formula  symmetry  functional  electronic DOS at the Fermi energy [per eV per atom]
HfAuIn  No. 139  DFT-r2SCAN  0.24
Ba2PtAuN  No. 123  r2SCAN+rVV10  0.39
BiIn2WO8  No. 65  DFT-r2SCAN  0.12
MgCu2Ga  No. 194  DFT-r2SCAN  0.24
Pd4Cu2Zn  P1  DFT-r2SCAN  0.37
Ni7Ge  No. 187  DFT-r2SCAN  1.32
Zr2CuN  No. 63  DFT-r2SCAN  0.34
Sr2Zn3  No. 64  DFT-r2SCAN  0.54